First-principles data

[DFT-r2SCAN] CdZnSnGeO6 (R3) (remark: doubtful: the cell and its end members may not have kept one structure): mixing enthalpy with respect to R3 CdZnSn2O6 and R3 CdZnGe2O6 = 5.053 meV/atom